First-principles data

Q: What does DFT (r2SCAN) give for the orthorhombic AlGe₃Y₂ (201) surface (Pnma)?
A: The surface energy is 0.9 J/m².

Task: estimate the r2SCAN+rVV10 result for the monoclinic AsInS (100) surface (P2₁/m).
Answer: surface energy 0.5 J/m²

Q: What does DFT (r2SCAN) give for the tetragonal MoNb₂ (110) surface (I4/mmm)?
A: The surface energy is 2.5 J/m².

Task: estimate the DFT (r2SCAN) result for the (0001) surface of NbZn3Ga3 (R-3m).
Answer: surface energy 1.1 J/m²

Q: What does DFT (r2SCAN) give for the triclinic La₂O₉W₂ (120) surface (P1̄)?
A: The surface energy is 0.7 J/m².

Task: estimate the r2SCAN+rVV10 result for the (102) surface of ThWGe2 (Pnma).
Answer: surface energy 1.5 J/m²

Task: estimate the r2SCAN+rVV10 result for the tetragonal AgIn₃P₂Te₂ (001) surface (P4̄m2) (remark: may be polar).
Answer: surface energy 0.9 J/m²

Q: What does DFT (r2SCAN) give for the (111) surface of Fe15GaGe4 (P4/mmm)?
A: The surface energy is 2.1 J/m².